AM05 run on W3TiN4 in P3m1 finished: average DOS within approximately ±0.2 eV of the Fermi level = 0.487 states/eV per atom
DFT (r2SCAN) run on Mg-Pt compound MgPt₂ in P6̄2m, hexagonal finished: mass density = 14.87 g/cc, mean NN distance = 2.783 angstrom, a-axis length = 4.859 angstrom, lattice parameter c = 4.528 angstrom, avg. NN distance at the Pt site (12 neighbors) = 2.795 angstrom
MACE-MPA-0 (machine-learned potential) run on LaAuS2 in C2/m finished: lowest Γ-point phonon frequency excluding acoustic modes (imaginary reported as negative) = 52.08 cm-1
DD-r2SCANH run on corundum-type In₂S₃, +1% biaxial strain in the (10-10) plane, other dimensions held finished: theoretical bandgap energy = 1.6 eV [measured: unstrained In2S3 (I41/amd): band gap 2.1 eV]
DFT (PBEsol) run on Li₂InGaSe₂Te₂ in C2, monoclinic finished: lowest Γ-point phonon frequency excluding acoustic modes (imaginary reported as negative) = 51.15 cm-1
hybrid DFT (HSE06) run on Ta-Cr compound Ta₄Cr in R3̄m, rhombohedral finished: formation enthalpy = 0.2 eV per atom
DD-PBE0 run on ZnAl₂O₄ spinel, -1% biaxial strain in the (001) plane finished: theoretical bandgap energy = 7.2 eV
MS0 run on Sn₂TeSe₆ in P3̄1m, trigonal finished: electron effective mass = 0.44 mₑ
r2SCAN+D3(BJ) run on C₂H₃AgClN in P2₁/m, monoclinic finished: lowest Γ-point phonon frequency excluding acoustic modes (imaginary reported as negative) = 22.61 cm-1
r2SCAN+D3(BJ)-ATM run on YTaO4 in C2/m (remark: doubtful) finished: hole effective mass (harmonic mean over directions) = 8.776 mₑ
DFT (r2SCAN) run on Zn3S2Se in I-4m2, -1.5% biaxial strain in the (100) plane finished: ΔE vs. the undeformed cell = 4.123 meV atom⁻¹, average of the two in-plane principal stresses (tension taken as positive) = -2.081 GPa
hybrid DFT (HSE06) run on platinum palladium silicide (Pt₃PdSi₂) in Cm, monoclinic (remark: doubtful: it includes the strain energy of another functional's geometry) finished: formation enthalpy = -0.8 eV per atom
DFT (PBEsol) run on Ca₂GeP₂ in Cmc2₁, orthorhombic finished: formation enthalpy = -0.8 eV per atom
hybrid DFT (HSE06) run on LaNi4Zn in Cmmm, on the lattice of LaPd4Zn finished: average DOS within approximately ±0.2 eV of the Fermi level = 0.461 states/eV per atom
optB88-vdW run on Y2AgF8 in C2/m finished: formation enthalpy = -3.6 eV per atom
DFT (PBEsol) run on lithium zirconium oxide (Li₂ZrO₃) in Cmmm, orthorhombic finished: formation enthalpy = -2.8 eV per atom [measured: Li2ZrO3 (C2/c): formation enthalpy -1762.3 kJ/mol, or -3.0442 eV/atom (298 K)]
WC run on Pb₂HgSTe₂ in Imm2, orthorhombic finished: theoretical bandgap energy = 0.0 eV
DFT (r2SCAN) run on Al-Sn compound Al₃Sn in Pm3̄m, cubic (remark: doubtful) finished: average Fermi velocity = 11.13 10⁵ m/s
DFT (PBEsol) run on GaBP2 in R3m finished: hole effective mass (harmonic mean over directions) = 0.260 mₑ, modulus of rigidity (Hill average) = 80.82 GPa, Young's modulus (Voigt–Reuss–Hill average) = 195.2 GPa, stiffness matrix element C11 = 212.7 GPa, stiffness matrix element C12 = 51.56 GPa
DFT (PBEsol) run on K₆S₂Se in I4/mmm, tetragonal (remark: without LO-TO splitting) finished: ω_max(Γ) = 203 cm-1
HISS run on Hf-Pd-Al compound HfPdAl₂ in P4/mmm, tetragonal (remark: without LO-TO splitting) finished: ω_max(Γ) = 332 cm-1
hybrid DFT (HSE06) run on rubidium lithium yttrium chloride (RbLi₂YCl₆) in R3̄, rhombohedral, +3.6% shear strain between [0001] and [1-100] finished: mean NN distance = 2.617 angstrom, min. Cl–1NN distance = 2.531 angstrom, maximum distance from Cl to its first-shell neighbors = 2.713 angstrom
hybrid DFT (HSE06) run on CsCa₄P₂As in P4/mmm, tetragonal finished: theoretical lowest direct band-gap energy E_dir = 1.511 eV, hole effective mass (harmonic mean over directions) = 0.594 mₑ, stiffness matrix element C11 = 58.69 GPa, stiffness matrix element C12 = 12.62 GPa, stiffness matrix element C13 = 3.68 GPa, stiffness matrix element C33 = 24.61 GPa
PET-OMat-S (machine-learned potential) run on Ta3WCo2 in Fmm2 finished: atomic volume = 15 Å3/atom